Calculated properties

amorphous In-Ga-Zn oxide (In:Ga:Zn = 2:1:3), Ga atom (neighbours O at 1.81, 1.84 and 1.86 Å; nearest metal Zn at 2.86 Å; 3.67 Å from the defect) with the most spin in its sphere at an O vacancy holding one H (charge 0; as H on metal; the missing O was bonded to 1 In and 3 Zn; nearest metals Zn at 1.9 Å, Zn at 2.2 Å, In at 2.2 Å, Zn at 2.4 Å and Zn at 3.2 Å) | r²SCAN (remark: not checked against measurements; a learned potential made the glass; it may ionize in a larger cell; this method's Ga and In couplings were 30 to 70% too small in two measured radicals; the isotropic part lacks core polarization; this form is never the stable one in HSE06) | ⁶⁹Ga isotropic hyperfine coupling constant: 1538 MHz | ⁶⁹Ga principal hyperfine coupling (smallest in magnitude): 1474 MHz | intermediate-magnitude ⁶⁹Ga A-tensor principal component: 1479 MHz | ⁶⁹Ga HFC tensor principal value of greatest magnitude: 1659 MHz
In-Ga-O in the amorphous phase (In:Ga at. ratio 1:1), Ga atom (neighbours O at 1.82, 1.84, 1.86 and 2.19 Å; nearest metal Ga at 2.90 Å; 2.09 Å from the defect) at an O vacancy (charge +1; the missing O was bonded to 3 Ga; nearest metals Ga at 1.9 Å, Ga at 2.1 Å, Ga at 2.3 Å, Ga at 3.3 Å and In at 3.4 Å) | r²SCAN (remark: not checked against measurements; a learned potential made the glass; the structure isn't a minimum in HSE06; it may ionize in a larger cell; this method's Ga and In couplings were 30 to 70% too small in two measured radicals; the isotropic part lacks core polarization; this form is never the stable one in HSE06) | ⁶⁹Ga isotropic hyperfine coupling constant: 288 MHz | ⁶⁹Ga principal hyperfine coupling (smallest in magnitude): 273 MHz | intermediate-magnitude ⁶⁹Ga A-tensor principal component: 274 MHz | ⁶⁹Ga HFC tensor principal value of greatest magnitude: 315 MHz